## amorphous Al2Y, melt-quenched
PBEsol results
remark: a learned potential made the glass
typical distance from each Y atom to its closest Y neighbor: 3.48 Å
typical Y–Al distance (closest Al to each Y): 2.96 Å
typical distance from each Al atom to its closest Al neighbor: 2.63 Å